Computed values

Calculations on an Ag-for-Hf substitution (Ag_Hf) in ordered Hf0.5Zr0.5O2 in Pc, #7 (polar orthorhombic phase, Hf and Zr in alternate (001) planes, charge -2, spin 1/2, about C1 symmetry, nucleus: Ag with 5 O at 2.10 to 2.43 Å, part of the defect and with the most spin) with DD-PBE0 on HSE06 geometries (remark: transition-metal guests' couplings missed their lab check; the orbital term is left out, and may be large) yield a ¹⁰⁷Ag isotropic hyperfine parameter A_iso of 108 MHz and a (A_∥ − A_iso)/2 for ¹⁰⁷Ag of 34.9 MHz.

With r2SCAN molecular dynamics, we obtain for the recoil ejection of O from the surface of bare amorphous InGaZnO4 (kick along the outward normal to the O atom, which has 1 O-Zn and 2 O-Ga bonds to the surface and lies 0.90 Å below the highest atom, 1.16 nm² cell at 0 K) (remark: not checked against measurements; a learned potential made the glass; from the kinematics of one elastic head-on hit from behind, so not a sputtering threshold) a minimum He ion energy needed to transfer the threshold recoil energy of 12.2 eV, a minimum Ne ion energy needed to transfer the threshold recoil energy of 7.91 eV, a minimum Ar ion energy needed to transfer the threshold recoil energy of 9.56 eV, a minimum Kr ion energy needed to transfer the threshold recoil energy of 14.5 eV, a minimum Xe ion energy needed to transfer the threshold recoil energy of 20.2 eV and a threshold electron energy for knock-on ejection of 54.1 keV.

With RPBE, we obtain for a single manganese adatom at a close-packed step of Ir(100) (remark: the same calculation in r2SCAN+rVV10 missed its lab check on barriers) a migration barrier on the upper terrace, by hopping of 0.686 eV, an edge-diffusion activation barrier at the lower step edge (hop mechanism) of 0.538 eV, a downhill hopping barrier across the step, from the upper edge of 0.971 eV and an Ehrlich-Schwoebel (ES) barrier, hopping mechanism, as descent saddle minus terrace saddle of 0.320 eV.

Calculations on an O atom (bonded to 3 Ga at 1.81 to 1.97 Å) (the lower in coupling of 2 such) in Ga2O3 in the amorphous phase (defect-free, quenched sample 7) with LAK on r2SCAN geometries (remark: such values missed their lab check; a learned potential made the glass) yield a NQCC C_Q for ¹⁷O of 4.31 MHz.

With hybrid DFT (HSE06), we obtain for interstitial Au in HfO2 in P42/nmc (remark: the guest may have taken a host atom's site; this charge state isn't settled) an Au–O nearest-neighbour bond length for charge -2 of 2.44 Å.

With r2SCAN+rVV10, we obtain for a C atom (in C6H18MoN3; bonded to 3 H and N; one of 6 alike) of the adsorbed product of the step O-H* + Mo(NMe2)4 → O-Mo(NMe2)3* + HNMe2 on α-cristobalite SiO2(101) with 4.9 single silanols per nm² (coverage 0.61 per nm²) (remark: the product may have lower forms) a shortest C-H bond distance of 1.09 Å, a length of the longest carbon–hydrogen bond of 1.10 Å, a d_C-N of 1.45 Å and a vertical distance above the highest heavy atom of the adsorbate-free surface of 2.8 Å.

With ωB97X-D3(BJ), we obtain for the pre-reactive complex of the abstraction Ga(C2H5)3 + NH2 → Ga(C2H4)(C2H5)2 + NH3 in the gas phase (doublet) a S − S(separated reactants) at 298 K and 1 bar of -125.9 J/(mol K), a Ga–N distance for the extra bond between the two reactants of 1.84 Å, a Mayer bond index of the additional Ga–N bond joining the two reactants of 1.13, a net Hirshfeld charge on the first reactant moiety of 0.22 e and a sum of atomic spin populations over the first reactant of 0.95.

With LAK with a full core hole on r2SCAN geometries, we obtain for the mean spectrum of 8 random O atoms in amorphous InZnO_x (In/Zn = 2/1) (defect-free, quenched sample 3, 1 eV broadening, energy scale calibrated to ZnO's measured peak) (remark: not checked against measurements; a learned potential made the glass) an O K-edge peak absorption cross section (single peak) of 0.94 Mb.

Calculations on the reaction O-H* + O-Sn(OH)3* → (O)2Sn(OH)2* + H2O (condensation; following O-H* + SnCl4 → O-SnCl3* + HCl and then O-SnCl3* + H2O → O-SnCl2(OH)* + HCl and then O-SnCl2(OH)* + H2O → O-SnCl(OH)2* + HCl and then O-SnCl(OH)2* + H2O → O-Sn(OH)3* + HCl; the grafted Sn is bonded to one O and two OH of the surface) on hydroxylated α-Al2O3(0001) with 15.3 bridging OH per nm² (1.37 nm² cell) with RPBE//r2SCAN+rVV10 (remark: not checked against measurements; a higher saddle may lie on the way) yield an activation energy E_a of 0.59 eV, a back-reaction barrier from the surface-bound products of 0.23 eV and an effective barrier with desorption included (largest climb from any state to a later one along the reaction path) of 0.83 eV.

With PBEsol on rescaled r2SCAN geometries, we obtain for a pair of substitutional tungsten (replacing ruthenium) and interstitial hydrogen atoms in Ru in P63/mmc, #194 (96-site supercell, 3.32 Å apart, sharing 3 host neighbours, H beside 6 Ru) (remark: not checked against measurements) a binding energy (positive for attraction) of 0.022 eV.

Calculations on the As–As complex (As_Si–As_Si) in Si-I (net spin 1 μB at charge +1 and 0 μB at charge 0) with DD-r2SCAN (remark: it has rearranged away from the named sites; the pair isn't bound at some charges; one vibration describes it poorly; from an extrapolated curve; such barriers missed their lab check, and real ones can be far lower) yield a ΔE_b for hole capture, q = 0 (classical, from potential energy curves along the configuration coordinate) of 0.01 eV.

With PBEsol on HSE06 geometries, we obtain for Ge on Si's site next to Hf on Si's site in β-Si3N4 in P63/m (charge -1, spin 1/2, about C1 symmetry, nucleus: Si with 4 N at 1.68 to 1.78 Å, 2.89 Å from the atom with the most spin, the higher in isotropic coupling's size of 2 such) (remark: this charge is never the stable one) a N↑ − N↓ in the atom's Voronoi cell of 0.107 electrons.